Y4Co3Ga16 [P4/mmm, tetragonal] was studied in r2SCAN meta-GGA, where its DOS at the Fermi level equals 0.16 per eV per atom.
La3Cu9In2 [Immm, orthorhombic] was studied in r2SCAN meta-GGA, where its DOS at the Fermi level equals 0.55 per eV per atom.